DFT results

H_i in low-density a-InGaZnO$_4$ (ρ = 5.24 g/cm³), 168-atom sample no. 3 | DD-PBE0 + transition-state theory with r²SCAN prefactors (remark: a learned potential made the glass; the activation energy is too high, to judge by measurements) | E$_a$ from an Arrhenius fit of the defect diffusivity over 100–400 °C, charge state +1: 1.21 eV | log D$_0$ (base 10, D$_0$ in cm²/s) from the Arrhenius relation D = D$_0$ exp(-E$_a$/kT), q = +1, 100 to 400 °C: -2.4